Computed values

bare Al(111), ordered monolayer of the alkyne C20H38 (R-C≡CH → RCC* + ½ H2, R = octadecyl), 4.84 molecules per nm², 1 per cell by optB88-vdW on rev-vdW-DF2 geometries (remark: not checked against measurements; a thicker slab binds a little more weakly) → reaction energy per molecule (from the uncoated surface and the gas, negative if favourable) -2.60 eV
clean MgO(100) surface, ordered monolayer of the carboxylic acid C9H18O2 (R-COOH → RCOO* + H*, R = octyl, H* on a surface anion), 2-molecule cell, 4.55 molecules/nm² by rev-vdW-DF2 (remark: not checked against measurements) → reaction energy per molecule (from the uncoated surface and the gas, negative if favourable) -2.05 eV, reaction energy per area (from the uncoated surface and the gas, negative if favourable) -9.3 eV/nm²
clean Au(111) single-crystal surface, ordered monolayer of the thiol C6H5F9S (R-SH → RS* + ½ H2, R = 1H,1H,2H,2H-perfluorohexyl), 1-molecule cell, 3.43 molecules/nm² by rev-vdW-DF2 (remark: not checked against measurements; without the metal adatoms that real thiolates bind; without the herringbone reconstruction) → reaction energy per molecule (from the uncoated surface and the gas, negative if favourable) -1.02 eV, reaction energy per area (from the uncoated surface and the gas, negative if favourable) -3.5 eV/nm²
clean GaN(10-10) surface, ordered monolayer of the carboxylic acid C13H23F3O2 (R-COOH → RCOO* + H*, R = 12,12,12-trifluorododecyl, H* on a surface anion), 1-molecule cell, 3.04 molecules/nm² by optB88-vdW on rev-vdW-DF2 geometries (remark: not checked against measurements) → reaction energy per molecule (from the uncoated surface and the gas, negative if favourable) -4.90 eV
clean Ni(111) single-crystal surface, ordered monolayer of the phosphonic acid C11H23O3P (R-PO(OH)2 → RPO3H* + ½ H2, R = undec-10-enyl), 1-molecule cell, 3.21 molecules/nm² by r2SCAN+rVV10 on rev-vdW-DF2 geometries (remark: not checked against measurements) → reaction energy per molecule (from the uncoated surface and the gas, negative if favourable) -2.67 eV, work function of the uncoated surface 5.01 eV
clean Pt(111) single-crystal surface, ordered monolayer of the phosphonic acid C11H25O3P (R-PO(OH)2 → RPO3H* + ½ H2, R = undecyl), 2-molecule cell, 4.28 molecules/nm² by rev-vdW-DF2 (remark: not checked against measurements) → reaction energy per molecule (from the uncoated surface and the gas, negative if favourable) -1.64 eV, reaction energy per area (from the uncoated surface and the gas, negative if favourable) -7.0 eV/nm², work function of the uncoated surface 5.99 eV
bare (-111) surface of the monoclinic polymorph of ZrO2, ordered monolayer of the phosphonic acid C12H24F3O3P (R-PO(OH)2 → RPO3H* + H*, R = 12,12,12-trifluorododecyl, H* on a surface anion), 1-molecule cell, 2.25 molecules/nm² by r2SCAN+rVV10 on rev-vdW-DF2 geometries (remark: not checked against measurements; protons moved, so the layer isn't quite the equation's product) → reaction energy per molecule (from the uncoated surface and the gas, negative if favourable) -4.63 eV
clean Cu(110) single-crystal surface, ordered monolayer of the carboxylic acid C9H18O2 (R-COOH → RCOO* + ½ H2, R = octyl), 2-molecule cell, 4.46 molecules/nm² by optB88-vdW on rev-vdW-DF2 geometries (remark: not checked against measurements; a thicker slab binds a little more weakly) → reaction energy per molecule (from the uncoated surface and the gas, negative if favourable) -2.10 eV
bare tetragonal SrTiO3(001), SrO-ended, ordered monolayer of the phosphonic acid C6H7O3P (R-PO(OH)2 → RPO3H* + H*, R = phenyl, H* on a surface anion), 2-molecule cell, 2.2 molecules/nm² by optB88-vdW on rev-vdW-DF2 geometries (remark: not checked against measurements; protons moved, so the layer isn't quite the equation's product; includes a rearrangement of the surface) → reaction energy per molecule (from the uncoated surface and the gas, negative if favourable) -3.84 eV
clean RuO2(110) surface, ordered monolayer of the phosphonic acid C4H11O3P (R-PO(OH)2 → RPO3H* + H*, R = butyl, H* on a surface anion), 2-molecule cell, 5.1 molecules/nm² by optB88-vdW on rev-vdW-DF2 geometries (remark: not checked against measurements; r2SCAN+rVV10's magnetism here may be an artefact; not every molecule is bonded to the surface; a proton has passed between the heads, so the equation gives their average form; without spin, though the layer may be magnetic) → reaction energy per molecule (from the uncoated surface and the gas, negative if favourable) -2.94 eV
clean Ta(110) single-crystal surface, ordered monolayer of the amine C4H11N (R-NH2 → RNH2*, R = butyl), 1-molecule cell, 4.35 molecules/nm² by BEEF-vdW on rev-vdW-DF2 geometries (remark: not checked against measurements) → reaction energy per molecule (from the uncoated surface and the gas, negative if favourable) -0.98 eV, work function of the uncoated surface 5.01 eV
clean Nb(110) single-crystal surface, ordered monolayer of the carboxylic acid C13H26O2 (R-COOH → RCOO* + ½ H2, R = dodecyl), 2-molecule cell, 5.21 molecules/nm² by BEEF-vdW on rev-vdW-DF2 geometries (remark: not checked against measurements; a carboxylate has bent over, and binds through its carbon too) → reaction energy per molecule (from the uncoated surface and the gas, negative if favourable) -2.95 eV
clean W(110) single-crystal surface, ordered monolayer of the carboxylic acid C7HF5O2 (R-COOH → RCOO* + ½ H2, R = pentafluorophenyl), 1-molecule cell, 2.83 molecules/nm² by BEEF-vdW on rev-vdW-DF2 geometries (remark: not checked against measurements; a carboxylate has bent over, and binds through its carbon too) → reaction energy per molecule (from the uncoated surface and the gas, negative if favourable) -1.99 eV
uncovered β-Ga2O3 (010) surface, ordered monolayer of the phosphonic acid C4H11O3P (R-PO(OH)2 → RPO3H* + H*, R = butyl, H* on a surface anion), 1-molecule cell, 1.46 molecules/nm² by BEEF-vdW on rev-vdW-DF2 geometries (remark: not checked against measurements; the uncoated surface has a lower, rebuilt form; protons moved, so the layer isn't quite the equation's product) → reaction energy per molecule (from the uncoated surface and the gas, negative if favourable) -3.97 eV
clean Rh(111) single-crystal surface, ordered monolayer of the alcohol C4H10O (R-OH → RO* + ½ H2, R = butyl), 1-molecule cell, 5.36 molecules/nm² by BEEF-vdW on rev-vdW-DF2 geometries (remark: not checked against measurements) → reaction energy per molecule (from the uncoated surface and the gas, negative if favourable) -0.07 eV, work function of the uncoated surface 5.36 eV
bare Pd(111), ordered monolayer of the thiol C8H18S (R-SH → RS* + ½ H2, R = octyl), 3.81 molecules per nm², 1 per cell by rev-vdW-DF2 (remark: not checked against measurements; r2SCAN+rVV10's magnetism here may be an artefact) → reaction energy per molecule (from the uncoated surface and the gas, negative if favourable) -2.27 eV, reaction energy per area (from the uncoated surface and the gas, negative if favourable) -8.7 eV/nm², work function of the uncoated surface 5.62 eV
clean Ir(111) single-crystal surface, ordered monolayer of the phosphonic acid C18H39O3P (R-PO(OH)2 → RPO3* + H2, R = octadecyl), 2-molecule cell, 4.49 molecules/nm² by BEEF-vdW on rev-vdW-DF2 geometries (remark: not checked against measurements; a thicker slab probably binds a little more strongly) → reaction energy per molecule (from the uncoated surface and the gas, negative if favourable) -1.39 eV
bare rutile GeO2(110), ordered monolayer of the thiol C8H18S (R-SH → RS* + H*, R = octyl, H* on a surface anion), 4.2 molecules per nm², 3 per cell by BEEF-vdW on rev-vdW-DF2 geometries (remark: not checked against measurements; sensitive to the slab's thickness; not every molecule is bonded to the surface; protons moved, so the layer isn't quite the equation's product) → reaction energy per molecule (from the uncoated surface and the gas, negative if favourable) -1.36 eV
bare α-Al2O3(1-102), ordered monolayer of the phosphonic acid C4H11O3P (R-PO(OH)2 → RPO3H* + H*, R = butyl, H* on a surface anion), 4.11 molecules per nm², 1 per cell by r2SCAN+rVV10 on rev-vdW-DF2 geometries (remark: not checked against measurements) → reaction energy per molecule (from the uncoated surface and the gas, negative if favourable) -4.59 eV
clean wurtzite ZnO(10-10), ordered monolayer of the thiol C12H23F3S (R-SH → RS* + H*, R = 12,12,12-trifluorododecyl, H* on a surface anion), 1-molecule cell, 2.98 molecules/nm² by BEEF-vdW on rev-vdW-DF2 geometries (remark: not checked against measurements) → reaction energy per molecule (from the uncoated surface and the gas, negative if favourable) -2.53 eV
clean NiAl(110) surface, ordered monolayer of the carboxylic acid C13H23F3O2 (R-COOH → RCOO* + ½ H2, R = 12,12,12-trifluorododecyl), 1-molecule cell, 4.33 molecules/nm² by r2SCAN+rVV10 on rev-vdW-DF2 geometries (remark: not checked against measurements) → reaction energy per molecule (from the uncoated surface and the gas, negative if favourable) -2.52 eV, work function of the uncoated surface 4.90 eV
clean Co(0001) single-crystal surface, ordered monolayer of the phosphonic acid C6H6F9O3P (R-PO(OH)2 → RPO3H* + ½ H2, R = 1H,1H,2H,2H-perfluorohexyl), 1-molecule cell, 3.17 molecules/nm² by optB88-vdW on rev-vdW-DF2 geometries (remark: not checked against measurements) → reaction energy per molecule (from the uncoated surface and the gas, negative if favourable) -2.41 eV
bare WC(0001), ending in W, ordered monolayer of the amine C8H19N (R-NH2 → RNH2*, R = octyl), 2-molecule cell, 5.47 molecules/nm² by rev-vdW-DF2 (remark: not checked against measurements) → reaction energy per molecule (from the uncoated surface and the gas, negative if favourable) -1.60 eV, reaction energy per area (from the uncoated surface and the gas, negative if favourable) -8.7 eV/nm², work function of the uncoated surface 5.11 eV
bare rutile SnO2(110), ordered monolayer of the carboxylic acid C3H6O2 (R-COOH → RCOO* + H*, R = ethyl, H* on a surface anion), 4.66 molecules per nm², 2 per cell by r2SCAN+rVV10 on rev-vdW-DF2 geometries (remark: not checked against measurements; sensitive to the slab's thickness; not every molecule is bonded to the surface; protons moved, so the layer isn't quite the equation's product) → reaction energy per molecule (from the uncoated surface and the gas, negative if favourable) -2.17 eV